First-principles data

When Na4CrO5 (P-1) is calculated with r2SCAN+U, the magnetic moment is 0.0 μB per atom.

We ran r2SCAN+rVV10 on cubic Hg8Te7S (F-43m) and found that its magnetic moment is 0.0 μB per atom.

We ran r²SCAN on tetragonal Bi2RuO6 (P4_2/mnm) and found that its magnetic moment is 0.0 μB per atom.

We ran HSE on monoclinic TlAgV2O6 (C2/c) and found that its magnetic moment is 0.0 μB per atom.

When kukharenkoite-(La) (Ba2La(CO3)3F) is calculated with r²SCAN, the magnetic moment is 0.0 μB per atom.

We ran r2SCANh on monoclinic Y4Bi8Ta3PO28 (P2/m) and found that its magnetic moment is 0.0 μB per atom.

When triclinic barium hexafluoroantimonate (P-1) is calculated with HSE06+D3, the magnetic moment is 0.0 μB per atom.

We ran r²SCAN on triclinic Ge4SeS3 (P-1) and found that its magnetic moment is 0.0 μB per atom.

When triclinic Cs8Mg3Sn(SeO4)8·24H2O (P-1) is calculated with r²SCAN, the magnetic moment is 0.0 μB per atom.

We ran r²SCAN on RhPd7 (Fm-3m) and found that its magnetic moment is 0.5 μB per atom.

When cubic Li4GaF7 (F-43m) is calculated with r2SCAN+rVV10, the magnetic moment is 0.0 μB per atom.

We ran HSEsol on rhombohedral Ge38Sb7PI8 (R3) and found that its magnetic moment is 0.0 μB per atom.